{"compound": "NbAs", "space_group": "I41md", "system": "free-standing 1.77 nm thick (001) film, 12 atomic layers, unlike faces with the top one Nb-terminated, with 8.3 H atoms/nm² adsorbed in an ordered layer on the top face", "method": "DFT-r2SCAN", "remark": "magnetic here, unlike the bulk, perhaps spuriously; functionals differ widely on its moments", "maximum atomic magnetic moment [Bohr magnetons]": 0.43, "lowest signed atom-resolved magnetic moment (positive along the largest moment) [Bohr magnetons]": -0.03, "Σμ_i over all atoms in the 13-atom cell [Bohr magnetons]": 0.49}